First-principles data

According to rev-vdW-DF2, CuSiSb2 (space group P4/mmm) has a density of states within about 0.2 eV of the Fermi level of 0.500 states/eV per atom.
According to PBE, WGeSi (space group No. 107) (biaxially strained by +1% in the (001) plane) has a lattice constant a of 3.318 Å, a lattice constant c of 8.049 Å, a density of 10.66 g/cm³, a mean distance to the nearest neighbour of 2.645 Å, a shortest distance from W to its first shell of neighbours of 2.667 Å and a longest distance from W to its first shell of neighbours of 2.749 Å.